- RbVBr3 [P6_3/mmc, No. 194]: WC (remark: doubtful: it includes the strain energy of another functional's geometry) formation energy from the elements -1.35 eV atom⁻¹
- Na3AlF6 (sodium hexafluoroaluminate) [I4/mmm, No. 139]: DFT (PBEsol) formation energy from the elements -3.03 eV atom⁻¹; vs lab value: Na3AlF6 (cryolite, P21/c): formation enthalpy -3307.6 kJ/mol (298 K)
- Cr2N (dichromium nitride) [P4_2/mnm, No. 136]: AM05 formation energy from the elements -0.53 eV atom⁻¹; vs lab value: Cr2N (P-31m): formation enthalpy -105.4 kJ/mol (298 K)
- UCu2Ge2 [P4/nmm, No. 129]: PET-OMat-S (machine-learned potential) formation energy from the elements -0.16 eV atom⁻¹
- NiAgAl4 [P3m1, No. 156]: SCAN (remark: doubtful: it includes the strain energy of another functional's geometry) formation energy from the elements -0.19 eV atom⁻¹
- CaMg2Hf9P3 [P-3m1]: HSE06 hybrid DFT (remark: doubtful: it includes the strain energy of another functional's geometry) formation energy from the elements -0.25 eV atom⁻¹
- ordered Al0.5Ga0.5TaO4 [Cm, No. 8]: DFT (PBEsol) formation energy from the elements -2.77 eV atom⁻¹
- Pb2AgCuS2F2 [P-4m2, No. 115]: SevenNet-0 (machine-learned potential) formation energy from the elements -0.98 eV atom⁻¹
- FeMn4Ni4 [I4/mmm, No. 139]: DFT (PBEsol) (remark: not the ground state; doubtful) formation energy from the elements 0.00 eV atom⁻¹
- KCdCO3H [P-6m2, No. 187]: SevenNet-0+D3(BJ) (machine-learned potential) formation energy from the elements -1.22 eV atom⁻¹
- Ir2Rh3Pt2 [C2/m]: r2SCAN+rVV10 (remark: doubtful: it includes the strain energy of another functional's geometry) formation energy from the elements 0.00 eV atom⁻¹
- SrZn7O8 [P3m1, No. 156]: vdW-DF-cx (remark: doubtful: it includes the strain energy of another functional's geometry) formation energy from the elements -1.74 eV atom⁻¹